First-principles data

r2SCAN+rVV10 run on tetragonal SrTiO3(001) (SrO termination), clean at the outset, carrying 14.9 adsorbed HF per nm², 1.21 nm² cell (remark: a rebuilt layer, which a real surface needn't reach; from a provisional projection) finished: mean ICOHP of the intact back bonds to Sr, Ti before the modification (surface O bonded to 1 H of the added atoms) = -2.81 eV, mean ICOHP of the intact back bonds to Sr, Ti after the modification (surface O bonded to 1 H of the added atoms) = -1.77 eV